{"formula": "Bi2Ni8P", "sg": "Immm", "xc": "PET-OMat-S (machine-learned potential)", "G_VRH [GPa]": 28.84, "E_VRH [GPa]": 80.60, "Poisson's ratio (Hill)": 0.398, "longitudinal acoustic velocity (polycrystalline average) [km/s]": 4.102, "polycrystalline shear wave velocity [km/s]": 1.692, "Debye temperature derived from elastic moduli [K]": 237.9}
{"formula": "Y2Pt5P2", "sg": "P4/mmm", "xc": "PET-OMat-S (machine-learned potential)", "G_VRH [GPa]": 38.75, "E_VRH [GPa]": 107.3, "C11 [GPa]": 211.3, "C12 [GPa]": 103.8, "C13 [GPa]": 138.2, "C33 [GPa]": 227.7}
{"formula": "CuCo3LuC", "sg": "P6/mmm", "xc": "MACE-MPA-0 (machine-learned potential)", "G_VRH [GPa]": 63.55, "E_VRH [GPa]": 167.7, "C11 [GPa]": 232.6, "C12 [GPa]": 126.6, "C13 [GPa]": 95.99, "C33 [GPa]": 292.2}
{"formula": "Al2NaS3I", "sg": "Cm", "xc": "PET-OMat-S (machine-learned potential)", "G_VRH [GPa]": 12.93, "E_VRH [GPa]": 33.13, "Poisson's ratio (Hill)": 0.281, "longitudinal acoustic velocity (polycrystalline average) [km/s]": 4.034, "polycrystalline shear wave velocity [km/s]": 2.226, "Debye temperature derived from elastic moduli [K]": 245.3}
{"formula": "double perovskite Ba2NaO6I", "xc": "GGA-PBEsol", "G_VRH [GPa]": 52.10, "E_VRH [GPa]": 130.2, "C11 [GPa]": 161.5, "C12 [GPa]": 49.39, "C44 [GPa]": 49.62, "Poisson's ratio (Hill)": 0.250}
{"formula": "InCd2SbO6", "sg": "R3", "xc": "MACE-MPA-0 (machine-learned potential)", "G_VRH [GPa]": 58.77, "E_VRH [GPa]": 154.9, "C11 [GPa]": 257.4, "C12 [GPa]": 130.9, "C13 [GPa]": 92.73, "C33 [GPa]": 169.6}
{"formula": "WPbCu6Te8", "sg": "F-43m", "xc": "PET-OMAD-S (machine-learned potential)", "G_VRH [GPa]": 13.63, "E_VRH [GPa]": 36.62, "C11 [GPa]": 50.40, "C12 [GPa]": 33.08, "C44 [GPa]": 18.48, "Poisson's ratio (Hill)": 0.343}
{"formula": "NbRb2I6", "sg": "Fm-3m", "xc": "PET-MAD-S 1.6 (machine-learned potential)", "G_VRH [GPa]": 5.51, "E_VRH [GPa]": 14.37, "C11 [GPa]": 16.31, "C12 [GPa]": 10.07, "C44 [GPa]": 8.07, "Poisson's ratio (Hill)": 0.303}
{"formula": "BeMg3N2O", "sg": "P4/mmm", "xc": "r²SCAN", "G_VRH [GPa]": 78.14, "E_VRH [GPa]": 196.9, "C11 [GPa]": 302.4, "C12 [GPa]": 21.78, "C13 [GPa]": 62.10}
{"formula": "Al5Mn2Hf", "sg": "I4/mmm", "xc": "SevenNet-0 (machine-learned potential)", "G_VRH [GPa]": 38.12, "E_VRH [GPa]": 101.4, "maximum zone-centre phonon frequency ω_max of the modelled cell [1/cm]": 334.1, "Poisson's ratio (Hill)": 0.330, "longitudinal acoustic velocity (polycrystalline average) [km/s]": 5.091, "polycrystalline shear wave velocity [km/s]": 2.564}
{"formula": "Sn2ZrS6", "sg": "R-3", "xc": "rVV10", "G_VRH [GPa]": 17.84, "E_VRH [GPa]": 45.68, "C11 [GPa]": 102.0, "C12 [GPa]": 35.43, "C13 [GPa]": 14.88}
{"formula": "Ga7P5Sb2", "sg": "R3m", "xc": "SevenNet-0 (machine-learned potential)", "G_VRH [GPa]": 23.22, "E_VRH [GPa]": 61.79, "C11 [GPa]": 93.00, "C12 [GPa]": 44.46, "C13 [GPa]": 41.09, "C33 [GPa]": 107.5}
{"formula": "LiCu3Au4", "sg": "I4/mmm", "xc": "MACE-MPA-0 (machine-learned potential)", "G_VRH [GPa]": 29.25, "E_VRH [GPa]": 80.48, "C11 [GPa]": 155.8, "C12 [GPa]": 71.18, "C13 [GPa]": 102.5, "C33 [GPa]": 111.9}
{"formula": "Y2PbSi", "sg": "Amm2", "xc": "MACE-MPA-0 (machine-learned potential)", "G_VRH [GPa]": 40.73, "E_VRH [GPa]": 101.4, "Poisson's ratio (Hill)": 0.244, "longitudinal acoustic velocity (polycrystalline average) [km/s]": 4.253, "polycrystalline shear wave velocity [km/s]": 2.474, "Debye temperature derived from elastic moduli [K]": 276.7}
{"formula": "SbI3", "sg": "P-31m", "xc": "DFT-LDA", "G_VRH [GPa]": 6.75, "E_VRH [GPa]": 17.29, "C11 [GPa]": 29.22, "C12 [GPa]": 9.73, "C13 [GPa]": 5.87}
{"formula": "AgSbF6", "sg": "Fm-3m", "xc": "SevenNet-l3i5 (machine-learned potential)", "G_VRH [GPa]": 4.54, "E_VRH [GPa]": 12.55, "C11 [GPa]": 30.47, "C12 [GPa]": 11.61, "C44 [GPa]": 2.65, "Poisson's ratio (Hill)": 0.383}
{"formula": "CrTi6Sb2", "sg": "Amm2", "xc": "MACE-MPA-0 (machine-learned potential)", "remark": "doubtful: it relaxed to a cell whose proportions differ from the given one's by over 8%", "G_VRH [GPa]": 46.94, "E_VRH [GPa]": 123.9, "C11 [GPa]": 177.1, "C12 [GPa]": 99.18, "C13 [GPa]": 92.27, "C33 [GPa]": 127.5}
{"formula": "FeRhMnHf", "sg": "F-43m", "xc": "PET-OMat-S (machine-learned potential)", "remark": "doubtful: the cell is unstable against strain in DFT", "G_VRH [GPa]": 57.27, "E_VRH [GPa]": 152.4, "C11 [GPa]": 201.4, "C12 [GPa]": 123.8, "C44 [GPa]": 74.32, "Poisson's ratio (Hill)": 0.330}
{"formula": "LaC2", "sg": "C2/c", "xc": "PET-OMat-S (machine-learned potential)", "G_VRH [GPa]": 31.25, "E_VRH [GPa]": 82.96, "Poisson's ratio (Hill)": 0.328, "longitudinal acoustic velocity (polycrystalline average) [km/s]": 4.824, "polycrystalline shear wave velocity [km/s]": 2.443, "Debye temperature derived from elastic moduli [K]": 315.7}
{"formula": "TiW3C2Ge2", "sg": "P3m1", "case": "with the lattice vectors of Nb3TiC2Ge2", "xc": "PET-MAD-S 1.6 (machine-learned potential)", "G_VRH [GPa]": 73.70, "E_VRH [GPa]": 187.9, "C11 [GPa]": 227.3, "C12 [GPa]": 96.62, "C13 [GPa]": 101.5, "C33 [GPa]": 199.8}
{"formula": "Cd3SnSe4", "sg": "I4/mmm", "xc": "PET-OMat-S (machine-learned potential)", "G_VRH [GPa]": 26.78, "E_VRH [GPa]": 69.15, "C11 [GPa]": 97.09, "C12 [GPa]": 29.24, "C13 [GPa]": 34.46, "C33 [GPa]": 107.1}
{"formula": "CaSrB4C4", "sg": "P4/nbm", "xc": "PET-OMAD-S (machine-learned potential)", "G_VRH [GPa]": 94.53, "E_VRH [GPa]": 230.0, "maximum zone-centre phonon frequency ω_max of the modelled cell [1/cm]": 1289, "configurational energy (I422 ordering taken as zero) [meV per atom]": -11.18, "Poisson's ratio (Hill)": 0.216, "longitudinal acoustic velocity (polycrystalline average) [km/s]": 8.871}
{"formula": "MgNiGa", "sg": "I4mm", "case": "on the lattice of MgPdGa", "xc": "PET-OMat-S (machine-learned potential)", "G_VRH [GPa]": 24.67, "E_VRH [GPa]": 62.68, "C11 [GPa]": 67.63, "C12 [GPa]": 51.94, "C13 [GPa]": 27.92, "C33 [GPa]": 64.26}
{"formula": "Ge2Si7C3", "sg": "Cm", "xc": "PET-MAD-S 1.6 (machine-learned potential)", "G_VRH [GPa]": 83.35, "E_VRH [GPa]": 203.0, "Poisson's ratio (Hill)": 0.218, "theoretical Vickers hardness (Hv, empirical model) [GPa]": 12.59, "longitudinal acoustic velocity (polycrystalline average) [km/s]": 8.139, "polycrystalline shear wave velocity [km/s]": 4.889}